formula; case; functional; remark; result
gaseous SiCpMe3; name: (cyclopentadienyl)trimethylsilane; binary-encounter-Bethe (BEB) theory on G0W0 levels//ωB97X-D3(BJ); this method missed its lab check; peak total electron-impact ionization cross section 25.7 Å²
gaseous ZnCl(hfac); name: chloro(hexafluoroacetylacetonato)zinc; binary-encounter-Bethe (BEB) theory on Hartree-Fock orbitals with an ωB97M-V threshold; this method missed its lab check; peak total electron-impact ionization cross section 19.5 Å²
gaseous CuCp(PF3); name: (cyclopentadienyl)(trifluorophosphine)copper; binary-encounter-Bethe (BEB) theory on G0W0 levels//ωB97X-D3(BJ); not checked against measurements; "peak total electron-impact ionization cross section 20.9 Å²; electron energy at the peak of the ionization cross section 92 eV"
gaseous Ir(MeCp); name: (methylcyclopentadienyl)iridium; binary-encounter-Bethe (BEB) theory on G0W0 levels//ωB97X-D3(BJ); not checked against measurements; "peak total electron-impact ionization cross section 24.5 Å²; electron energy at the peak of the ionization cross section 67 eV"
gaseous NCl2; name: nitrogen dichloride; binary-encounter-Bethe (BEB) theory on G0W0 levels//ωB97X-D3(BJ); this method missed its lab check; peak total electron-impact ionization cross section 8.38 Å²
gaseous RhCl4; name: rhodium tetrachloride; binary-encounter-Bethe (BEB) theory on G0W0 levels//ωB97X-D3(BJ); not checked against measurements; "peak total electron-impact ionization cross section 18.8 Å²; electron energy at the peak of the ionization cross section 72 eV"
gaseous GaMe(nPr); name: methyl(propyl)gallium; binary-encounter-Bethe (BEB) theory on Hartree-Fock orbitals with an ωB97M-V threshold; this method missed its lab check; peak total electron-impact ionization cross section 14.6 Å²
gaseous Al(MeCp)Me; name: methyl(methylcyclopentadienyl)aluminium; binary-encounter-Bethe (BEB) theory on G0W0 levels//ωB97X-D3(BJ); this method missed its lab check; peak total electron-impact ionization cross section 22.1 Å²